Computed values

* K5AuO2Te [No. 123], neutral K vacancy defect (10-fold site), 36-atom supercell: mTASK total spin magnetic moment of the cell 1 Bohr magnetons, largest atomic spin magnetic moment 0.117 Bohr magnetons
* Ti2NbZn [No. 139]: TM density of states within about 0.2 eV of the Fermi energy 1.059 states/eV per atom, avg. Fermi velocity vF 2.763 10⁵ m/s
* HfFeRhAl [F-43m], (110) surface, 4.3 Å film: r2SCAN meta-GGA (remark: doubtful) E_vac − EF 4.03 eV
* CaPb3O2Po2 [No. 74]: PET-MAD-S 1.6 (machine-learned potential) highest phonon frequency at q = 0 for the cell used in the calculation 418.6 cm^-1, enthalpy of mixing ΔH_mix from the P4/nmm end members Pb2OPo and Ca2OPo 76.06 meV per atom